Crystal, Symmetry, Case, Method, Remark, Result
Sb2ScAlO6, R3m, -, Hartree-Fock, -, mean atomic volume 13.5 Å³ per atom
HfZr2Pt2Se10, C2/m, -, PET-MAD-S 1.6+D3(BJ) (machine-learned potential), -, ΔHf -1.10 eV atom⁻¹
Ba4Sb3, I-43d, -, rMS-RPBEl, -, N(E) within ~0.4 eV of EF 0.950 states/eV per atom
Cd3HgSn2Si2P8, C2, -, SG4, -, mean atomic volume 22.9 Å³ per atom
TaMnGe, P-62m, -, HSE12s, doubtful: the result may owe much to the strain of another method's geometry, magnetic moment 1.12 Bohr magnetons per atom
CsHgBrI2, P21/m, -, HISS, -, theoretical VBM–CBM gap 3.67 eV
Ti4CoZn3(110) surface, P4/mmm, 6.4 Å thin film, PBEsol, -, magnetic moment 0.23 Bohr magnetons per atom
TiCu3, P63/mmc, "(10-10) surface, 9.2 Å film", r²SCAN, -, mean distance to the closest neighbouring atom 2.480 Å; height difference between the highest and lowest nuclei in the film 7.186 Å; shortest interatomic distance 2.429 Å